Simulation summary

HSE06-D3(BJ)//r²SCAN+rVV10 predicts that MoF6 adsorbed on a full inhibitor layer of (dimethylamino)trimethylsilane (bound by SiMe3(NMe2) + H* → SiC3H9* + C2H7N; 2.8 per nm²) on non-crystalline SiO$_2$ with 4.1 surface OH groups per square nanometer (1.45 nm² surface unit cell) (remark: not checked against measurements; one patch of a glass that a learned potential made; the slab has a lower form) has an adsorption energy of the intact molecule, negative when bound of -0.37 eV.